SnCuPt3Ge3 (Pm) / r2SCAN+rVV10 / bulk modulus B: 137 GPa
AuMn2 (I4/mmm) / r2SCAN / bulk modulus B: 112 GPa
ScZr2SiP2S12Cl (P-1) / r2SCAN+rVV10 / bulk modulus B: 18 GPa
SnAlFe6 (P-6m2) / r2SCAN / bulk modulus B: 138 GPa
Ru3VGe2 (P4/nmm) / r2SCAN / bulk modulus B: 246 GPa
FePdSb2 (P-3m1) / r2SCAN+rVV10 / bulk modulus B: 97 GPa
CoMnY4Si4 (P21/m) / r2SCAN / bulk modulus B: 94 GPa
ScLaSb (I4/mmm), ISPIN = 1 / r2SCAN+rVV10 / bulk modulus B: 68 GPa
ordered Ti3Cr3Ge1.5Si0.5Sb (P-6) / PBEsol / bulk modulus B: 159 GPa
K3Mn5Al3SbO18 (P1) / r2SCAN+rVV10 / bulk modulus B: 72 GPa
PtIrRh2Mn4 (I4/mmm) / r2SCAN / bulk modulus B: 179 GPa
Ti10Sc8N21 (Cm) / r2SCAN / bulk modulus B: 190 GPa